First-principles data

Al in an interstitial position in alpha-GaN (charge +3) was studied in r2SCAN, where its interatomic distance r between Al and its 4th–6th closest Ga atoms equals 2.56 Å and its bond-stretching force constant k between Al and its 4th through 6th closest Ga atoms equals 6.2 eV/Å².